Hf2Mn2Al (space group P4/mbm)
functional: DFT-r2SCAN
average net Bader charge per Hf atom: 1.15 e
average net Bader charge per Mn atom: -1.15 e
average net Bader charge per Al atom: -0.02 e

CaInBr3 (space group Cmcm)
functional: r2SCAN+rVV10
average net Bader charge per Ca atom: 1.56 e
average net Bader charge per In atom: 0.75 e
average net Bader charge per Br atom: -0.77 e

Ce2MgN2Se2 (space group C2/m)
functional: DFT-r2SCAN
average net Bader charge per Ce atom: 2.00 e
average net Bader charge per Mg atom: 1.70 e
average net Bader charge per N atom: -1.55 e
average net Bader charge per Se atom: -1.29 e

Y2Fe4RhB4 (space group Fmmm)
functional: DFT-r2SCAN
average net Bader charge per Y atom: 1.72 e
average net Bader charge per Fe atom: 0.03 e
average net Bader charge per Rh atom: -0.88 e
average net Bader charge per B atom: -0.67 e

C6H13ClN2 (space group Cmc21)
functional: r2SCAN+rVV10
average net Bader charge per C atom: 0.29 e
average net Bader charge per H atom: 0.09 e
average net Bader charge per N atom: -1.06 e
average net Bader charge per Cl atom: -0.77 e

MnSb2O4 (space group P42/mbc)
functional: r2SCAN+U
average net Bader charge per Mn atom: 1.55 e
average net Bader charge per Sb atom: 1.89 e
average net Bader charge per O atom: -1.33 e

Li2PbCeSe4 (space group P2/m)
functional: DFT-r2SCAN
average net Bader charge per Li atom: 0.91 e
average net Bader charge per Pb atom: 0.95 e
average net Bader charge per Ce atom: 1.85 e
average net Bader charge per Se atom: -1.15 e

Ti3W (space group P21/m)
functional: DFT-r2SCAN
average net Bader charge per Ti atom: 0.54 e
average net Bader charge per W atom: -1.62 e

Ba4AuI2Br (space group P2/m)
functional: r2SCAN+rVV10
average net Bader charge per Ba atom: 1.23 e
average net Bader charge per Au atom: -2.04 e
average net Bader charge per I atom: -0.95 e
average net Bader charge per Br atom: -0.97 e

Fe2Co4GaSi (space group R-3m)
functional: DFT-r2SCAN
average net Bader charge per Fe atom: 0.41 e
average net Bader charge per Co atom: -0.29 e
average net Bader charge per Ga atom: 0.21 e
average net Bader charge per Si atom: 0.13 e

KSbH2Br8 (space group P-1)
functional: r2SCAN+rVV10
average net Bader charge per K atom: 0.87 e
average net Bader charge per Sb atom: 1.83 e
average net Bader charge per H atom: 0.21 e
average net Bader charge per Br atom: -0.39 e

FeNbO4 (space group I-4m2)
functional: r2SCAN+U
average net Bader charge per Fe atom: 1.95 e
average net Bader charge per Nb atom: 2.92 e
average net Bader charge per O atom: -1.22 e